[PBEsol ΔSCF on r2SCAN+rVV10 geometries] α-cristobalite SiO2(101) with 4.9 single silanols per nm², O atom (in C4H10AlO4; bonded to C and O) of the adsorbed product of the step O-AlMe(OiPr)* + O3 → O-AlMe(OCMe2-OOOH)* (earlier: AlMe2(OiPr) monomer binds at O-H and loses Me as CH4), coverage 0.61 per nm² (remark: its lab check passed, but had no case like this; the product may have lower forms): BE(O 1s) relative to E_vac of the surface prior to adsorption (single-line experimental calibration) = 538.70 eV, XPS chemical shift of O 1s from the substrate component = 0.76 eV
[r²SCAN] amorphous InGaZnO4, O atom (bonded to 2 In, 1 Ga and 1 Zn; 2.50 Å from the defect) at an O vacancy holding two H (charge 0; as two H on metals; the missing O was bonded to 2 In, 1 Ga and 1 Zn; nearest metals Ga at 2.1 Å, In at 2.2 Å, Zn at 2.3 Å, In at 2.5 Å and Zn at 3.2 Å) (remark: not checked against measurements; a learned potential made the glass; with the core hole its sign may differ): O 1s BE shift (initial state only) vs. mean O BE of the defect-free film = 0.24 eV, defect-induced initial-state shift in the O 1s binding energy of the same atom = 0.03 eV